r2SCAN meta-GGA predicts that gold replacing silicon in ZrNi2Si2 (I4/mmm) (1 in 10) has a density of states within about 0.4 eV of the Fermi level of 0.618 states/eV per atom. r2SCAN meta-GGA predicts that a (11-20) slab of AlB3N4 (R3m) (6.7 Å film) has an ionization potential of 5.53 eV.